Simulation summary

compound  system  method  remark  core-level C 1s binding-energy shift (relative to C bonded to 2 H and 2 C in gaseous EtCOOH, after adding the adsorbate-free surface's work function) [eV]  initial-state part of the C 1s shift (relative to C bonded to 2 H and 2 C in gaseous EtCOOH, after adding the adsorbate-free surface's work function) [eV]  final-state (screening) part of the C 1s shift (relative to C bonded to 2 H and 2 C in gaseous EtCOOH, after adding the adsorbate-free surface's work function) [eV]
pristine molybdenum (110) substrate  C atom (bonded to 2 H and 2 C) of intact adsorbed EtCOOH, at a coverage of 0.89/nm²  r²SCAN ΔSCF on r²SCAN+rVV10 geometries  not checked against measurements  -1.55  0.60  -2.15